SevenNet-0 (machine-learned potential) gives cubic ZnNi$_2$Sb (Fm$\bar{3}$m) a lowest optical phonon frequency at Γ (imaginary shown as negative) of 84.19 1/cm.
DFT-r2SCAN predicts that rhombohedral Ba$_2$GaAl (R3m) (+3% equibiaxial strain in (0001)) has a V/N of 42.9 Å^3/atom.
DFT-PBEsol gives tetragonal Pt$_3$Ag (P4/mmm) a 300 K lattice-scattering resistivity in the basal plane of 12.29 uOhm cm, a phonon resistivity ρ$_{ph}$ parallel to c at T = 300 K of 21.05 uOhm cm, an electron-phonon coupling strength λ of 0.484 and a mean free path of electrons at 300 K of 5.977 nm.
DFT-PBEsol predicts that FeAu3 (Pmmn) has a polycrystalline longitudinal sound velocity of 3.647 km/s, a transverse wave speed c$_T$ in a polycrystalline solid of 1.517 km/s and a Debye characteristic temperature from elastic data of 203.3 K.
BEEF-vdW predicts that rhombohedral Sc$_4$Ir$_2$Pt (R$\bar{3}$m) has an enthalpy of formation of -0.98 eV atom⁻¹.
DFT-PBEsol gives SnGeO4 (Cmmm) (+3% biaxial strain in the (001) plane) a V/N of 11.2 Å^3/atom.
DFT-HSE06 gives Cu2CdSnSe3S (Cm) an enthalpy of formation of -0.51 eV atom⁻¹.
r2SCAN+rVV10 predicts that RuPdNi2Ge2 (P4mm) has a mean density of states in a window of roughly ±0.2 eV centred on E$_F$ of 0.673 states/eV per atom.
PET-OMAD-S (machine-learned potential) gives BiLi2Rb (No. 225) an enthalpy of formation of -0.40 eV atom⁻¹.
DFT-r2SCAN gives W4GaGeC2 (P-6m2) (on the lattice of V4GaGeC2) a 300 K lattice-scattering resistivity in the basal plane of 24.44 uOhm cm, a phonon resistivity ρ$_{ph}$ parallel to c at T = 300 K of 79.34 uOhm cm, an electron-phonon coupling strength λ of 1.102 and a mean free path of electrons at 300 K of 3.103 nm.
DFT-PBEsol predicts that V2CSn MAX phase (P63/mmc) has a V/N of 13.2 Å^3/atom.
DFT-HSE06 predicts that monoclinic Fe$_3$Ni$_5$ (P2/m) has a mean density of states in a window of roughly ±0.4 eV centred on E$_F$ of 0.270 states/eV per atom, a spin polarization near E$_F$ of -18.81 % and a largest atomic spin magnetic moment of 3.415 μB.
DFT-r2SCAN predicts that orthorhombic In$_2$Ga$_3$N$_5$ (Imm2) (remark: without LO-TO splitting) has a maximum zone-center phonon frequency (no LO-TO splitting) of 676 1/cm.
DFT (LDA) predicts that orthorhombic Mg$_2$HgZnSe$_4$ (Pmm2) has a bulk elastic modulus of 56 GPa.
DFT-PBEsol predicts that zinc blende ZnSe (F$\bar{4}$3m) has a lattice parameter a of 5.630 Å, a calculated density of 5.372 g/cc, a mean distance to the closest neighbouring atom of 2.438 Å and an average distance from Zn to its 4 nearest neighbors of 2.438 Å. Experimentally, it has a = 5.668 Å (sphalerite, 298 K) and a density of 5.26 g/cm³ (cubic).
DFT-r2SCAN gives MgTiN2 (Pmmn) a directional harmonic mean hole mass ⟨1/m$_h$*⟩⁻¹ of 0.568 m₀.
r2SCAN+D3(BJ) predicts that rhombohedral Ge$_4$SF$_6$ (R3) (at a pressure of 6 GPa) has a lowest optical phonon frequency at Γ (imaginary shown as negative) of 68.12 1/cm.
DFT (LDA) gives monoclinic Mg$_2$Sn$_2$P$_3$As (C2) (+2.25% equibiaxial strain in (001)) a calculated band gap of 0.87 eV.
DFT-r2SCAN gives tetragonal Mn$_2$OSe (I$\bar{4}$2d) (at the lattice parameters of Zn$_2$OSe) a calculated band gap of 0.00 eV.
DFT-r2SCAN predicts that Sn5Ge3 (P1) has a V/N of 27.7 Å^3/atom.
WC predicts that half-Heusler HfRhBi has a calculated minimum direct energy gap of 0.478 eV.
DFT-r2SCAN gives orthorhombic SrIr$_2$B$_2$ (Fddd) a bulk resistivity at room temperature of 35.3 uOhm cm.
PET-OMat-S (machine-learned potential) predicts that InAl2P2As (I-4m2) has a bulk elastic modulus of 70 GPa.
DFT-r2SCAN gives monoclinic GaY$_2$ScN$_4$ (Cm) a V/N of 12.8 Å^3/atom.
DFT-PBEsol gives monoclinic Ca$_6$Se$_3$O$_2$ (C2/m) a lowest optical phonon frequency at Γ (imaginary shown as negative) of 70.53 1/cm.
DFT (LDA) gives orthorhombic Al$_4$PAs$_2$Sb (Pmm2) a lowest optical phonon frequency at Γ (imaginary shown as negative) of 66.95 1/cm.
DFT-PBEsol gives orthorhombic InAl$_4$As$_4$Sb (Imm2) a directional harmonic mean hole mass ⟨1/m$_h$*⟩⁻¹ of 0.184 m₀, an isotropic shear modulus μ (Hill approximation) of 33.89 GPa, an aggregate Young's modulus Y (VRH) of 86.51 GPa, a Voigt-Reuss-Hill Poisson ratio ν$_{VRH}$ of 0.276 and a Vickers hardness predicted by an empirical model of 5.117 GPa.
PET-OMat-S (machine-learned potential) gives trigonal CsYSe$_2$ (P$\bar{3}$m1) an isotropic shear modulus μ (Hill approximation) of 19.04 GPa, an aggregate Young's modulus Y (VRH) of 48.01 GPa, an elastic stiffness c11 of 61.18 GPa, an elastic stiffness c12 of 20.52 GPa, an elastic stiffness c13 of 15.49 GPa and an elastic stiffness c33 of 76.03 GPa.
vdW-DF2 predicts that CaAgRhH6 (F-43m) has a calculated minimum direct energy gap of 3.089 eV.
DFT-r2SCAN predicts that orthorhombic TiAgInSn (Pmmm) has a mean density of states in a window of roughly ±0.2 eV centred on E$_F$ of 0.461 states/eV per atom, a ⟨v$_F$⟩ of 4.789 10⁵ m/s, a direction-averaged Drude plasma frequency of 4.479 eV and a ⟨ρλ⟩ (orientational average) of 15.61 10⁻¹⁶ Ω m².
DFT-PBEsol predicts that orthorhombic Sc$_4$NS$_3$ (Cmmm) (at the lattice parameters of Sc$_4$BS$_3$) has a mean density of states in a window of roughly ±0.2 eV centred on E$_F$ of 0.394 states/eV per atom.
PET-OMat-S (machine-learned potential) predicts that trigonal RbNaZn$_2$P$_2$ (P$\bar{3}$m1) has a V/N of 23.7 Å^3/atom.